{"compound": "amorphous InZnO_x (In/Zn = 1/3)", "system": "Zn atom (bonded to 4 O at 1.91 to 2.07 Å), defect-free, quenched sample 5", "method": "HSE06 on r2SCAN geometries", "remark": "such values missed their lab check; a learned potential made the glass; the sign means little, as η is near 1", "quadrupole coupling C_Q of ⁶⁷Zn [MHz]": 13.5}
{"compound": "amorphous InZnO_x (In/Zn = 1/1)", "system": "Zn atom (bonded to 6 O; 3.80 Å from the defect) at an O vacancy holding one H (charge +1; as H on metal; the missing O was bonded to 1 In and 3 Zn; nearest metals Zn at 2.0 Å, In at 2.2 Å, Zn at 2.3 Å, In at 3.0 Å and Zn at 3.1 Å)", "method": "LAK on r2SCAN geometries", "remark": "such values missed their lab check; a learned potential made the glass; includes a lasting rearrangement of the glass", "quadrupole coupling C_Q of ⁶⁷Zn [MHz]": 9.1}
{"compound": "amorphous InZnO_x (In/Zn = 1/5)", "system": "Zn atom (bonded to 4 O; 3.58 Å from the defect) at an O vacancy holding two H (charge +2; as one H on metal and a hydroxyl; the missing O was bonded to 2 In and 2 Zn; nearest metals Zn at 1.9 Å, Zn at 1.9 Å, In at 2.6 Å, In at 2.9 Å and Zn at 3.3 Å)", "method": "HSE06 on r2SCAN geometries", "remark": "such values missed their lab check; a learned potential made the glass", "quadrupole coupling C_Q of ⁶⁷Zn [MHz]": 30.6}
{"compound": "amorphous mixed oxide of indium, gallium and zinc in the atomic proportions 2:1:1", "system": "Zn atom (bonded to 4 O; 3.37 Å from the defect) at an O vacancy holding one H (charge +1; as H on metal; the missing O was bonded to 3 In and 1 Zn; nearest metals In at 2.0 Å, Zn at 2.0 Å, In at 2.3 Å, In at 2.4 Å and Ga at 3.2 Å)", "method": "HSE06 on r2SCAN geometries", "remark": "such values missed their lab check; a learned potential made the glass", "quadrupole coupling C_Q of ⁶⁷Zn [MHz]": -30.6}
{"compound": "amorphous Ga-Zn oxide (Ga:Zn = 1:5)", "system": "Zn atom (neighbours O at 1.96, 1.97, 2.00 and 2.07 Å; nearest metal Zn at 2.67 Å; 2.36 Å from the defect) at interstitial H (charge +1; as a hydroxyl; nearest metals Zn at 2.4 Å, Zn at 2.4 Å, Zn at 2.5 Å, Zn at 2.5 Å and Zn at 2.7 Å)", "method": "LAK on r2SCAN geometries", "remark": "such values missed their lab check; a learned potential made the glass", "quadrupole coupling C_Q of ⁶⁷Zn [MHz]": -12.6, "field-gradient asymmetry η": 0.86}
{"compound": "amorphous Ga-Zn oxide (Ga:Zn = 5:1)", "system": "Zn atom (bonded to 5 O; to 4 O without the defect; 3.30 Å from the defect) at interstitial H (charge +1; as a hydroxyl; nearest metals Ga at 2.4 Å, Zn at 2.5 Å, Ga at 3.0 Å, Ga at 3.1 Å and Ga at 3.2 Å)", "method": "DFT-r2SCAN", "remark": "such values missed their lab check; a learned potential made the glass", "quadrupole coupling C_Q of ⁶⁷Zn [MHz]": 22.6, "field-gradient asymmetry η": 0.73}
{"compound": "amorphous In-Ga-Zn oxide (In:Ga:Zn = 3:1:2)", "system": "Zn atom (neighbours O at 1.88, 1.92 and 1.94 Å; H at 1.85 Å; nearest metal Ga at 2.88 Å; 1.85 Å from the defect) at an O vacancy holding one H (charge +1; as H on metal; the missing O was bonded to 1 In and 2 Zn; nearest metals Zn at 1.9 Å, Zn at 2.0 Å, In at 2.1 Å, In at 3.3 Å and Ga at 3.4 Å)", "method": "LAK on r2SCAN geometries", "remark": "such values missed their lab check; a learned potential made the glass; the sign means little, as η is near 1", "quadrupole coupling C_Q of ⁶⁷Zn [MHz]": 24.1, "field-gradient asymmetry η": 0.89}
{"compound": "amorphous InZnO_x (In/Zn = 1/2)", "system": "Zn atom (bonded to 4 O; 2.50 Å from the defect) at interstitial H (charge -1; as H on metal; nearest metals Zn at 1.6 Å, Zn at 1.8 Å, Zn at 2.5 Å, In at 2.9 Å and Zn at 3.3 Å)", "method": "LAK on r2SCAN geometries", "remark": "such values missed their lab check; a learned potential made the glass; usually not the lowest form at this charge", "quadrupole coupling C_Q of ⁶⁷Zn [MHz]": 23.0}
{"compound": "amorphous GaZnO_x (Ga/Zn = 1/2)", "system": "Zn atom (bonded to 4 O; 3.71 Å from the defect) at an O vacancy holding two H (charge 0; as two H on metals; the missing O was bonded to 4 Zn; nearest metals Zn at 1.6 Å, Zn at 1.8 Å, Zn at 2.3 Å, Zn at 2.6 Å and Zn at 3.4 Å)", "method": "LAK on r2SCAN geometries", "remark": "such values missed their lab check; a learned potential made the glass", "quadrupole coupling C_Q of ⁶⁷Zn [MHz]": 16.2}
{"compound": "amorphous In-Ga-Zn oxide (In:Ga:Zn = 1:1:4)", "system": "Zn atom (bonded to 4 O; 3.77 Å from the defect) at interstitial H (charge +1; as a hydroxyl; nearest metals Zn at 2.3 Å, Ga at 2.6 Å, Ga at 2.7 Å, In at 2.9 Å and Zn at 2.9 Å)", "method": "DFT-r2SCAN", "remark": "such values missed their lab check; a learned potential made the glass", "quadrupole coupling C_Q of ⁶⁷Zn [MHz]": -21.0, "field-gradient asymmetry η": 0.50}
{"compound": "amorphous GaZnO_x (Ga/Zn = 1/1)", "system": "Zn atom (bonded to 5 O; to 4 O without the defect; 3.97 Å from the defect) at interstitial H (charge -1; as H on metal; nearest metals Zn at 1.6 Å, Zn at 1.7 Å, Ga at 3.2 Å, Ga at 3.2 Å and Ga at 3.5 Å)", "method": "HSE06 on r2SCAN geometries", "remark": "such values missed their lab check; a learned potential made the glass; usually not the lowest form at this charge; includes a lasting rearrangement of the glass", "quadrupole coupling C_Q of ⁶⁷Zn [MHz]": -21.7}
{"compound": "amorphous GaZnO_x (Ga/Zn = 2/1)", "system": "Zn atom (bonded to 3 O and 1 H; to 3 O without the defect; 1.82 Å from the defect) at interstitial H (charge -1; as H on metal; nearest metals Ga at 1.6 Å, Zn at 1.8 Å, Zn at 3.0 Å, Ga at 3.4 Å and Ga at 3.4 Å)", "method": "DFT-r2SCAN", "remark": "such values missed their lab check; a learned potential made the glass; usually not the lowest form at this charge", "quadrupole coupling C_Q of ⁶⁷Zn [MHz]": 27.6, "field-gradient asymmetry η": 0.70}
{"compound": "reduced-density amorphous InGaZnO4 (ρ = 5.24 g cm⁻³)", "system": "Zn atom (with a share of the trapped electrons; neighbours O at 1.94, 1.97 and 2.12 Å; nearest metal Ga at 2.47 Å; 1.73 Å from the defect) at an O vacancy holding one H (charge -1; as H on metal; the missing O was bonded to 1 In, 1 Ga and 1 Zn; nearest metals Ga at 1.5 Å, Zn at 1.7 Å, In at 2.3 Å, Zn at 3.0 Å and Zn at 3.3 Å)", "method": "LAK on r2SCAN geometries", "remark": "such values missed their lab check; a learned potential made the glass; it may ionize in a larger cell; metals trap two of the electrons, and in HSE06 such forms are almost never as stable as charge +1", "quadrupole coupling C_Q of ⁶⁷Zn [MHz]": -19.1, "field-gradient asymmetry η": 0.76}
{"compound": "amorphous mixed oxide of indium, gallium and zinc in the atomic proportions 1:3:6", "system": "Zn atom (bonded to 4 O; 2.57 Å from the defect) at interstitial H (charge +1; as a hydroxyl; nearest metals Ga at 2.4 Å, Zn at 2.6 Å, Zn at 2.6 Å, Ga at 2.8 Å and Zn at 3.1 Å)", "method": "LAK on r2SCAN geometries", "remark": "such values missed their lab check; a learned potential made the glass", "quadrupole coupling C_Q of ⁶⁷Zn [MHz]": 22.3}
{"compound": "amorphous mixed oxide of indium, gallium and zinc in the atomic proportions 1:1:2", "system": "Zn atom (bonded to 4 O; 3.48 Å from the defect) at an O vacancy with one H 3.7 Å away (charge -1; as H on metal; the missing O was bonded to 2 Ga and 1 Zn; the metals nearest to the vacant site are Zn at 1.4 Å, In at 1.9 Å, Zn at 2.3 Å, Ga at 3.0 Å and Zn at 3.3 Å)", "method": "DFT-r2SCAN", "remark": "such values missed their lab check; a learned potential made the glass; metals trap two of the electrons, and in HSE06 such forms are almost never as stable as charge +1", "quadrupole coupling C_Q of ⁶⁷Zn [MHz]": -15.7, "field-gradient asymmetry η": 0.74}
{"compound": "amorphous In-Ga-Zn oxide (In:Ga:Zn = 2:1:3)", "system": "Zn atom (bonded to 4 O; 3.49 Å from the defect) at an O vacancy (charge +2; the missing O was bonded to 2 In and 1 Zn; nearest metals Zn at 2.1 Å, In at 2.4 Å, In at 2.8 Å, Zn at 3.1 Å and Zn at 3.1 Å)", "method": "HSE06 on r2SCAN geometries", "remark": "such values missed their lab check; a learned potential made the glass; includes a lasting rearrangement of the glass", "quadrupole coupling C_Q of ⁶⁷Zn [MHz]": 13.6}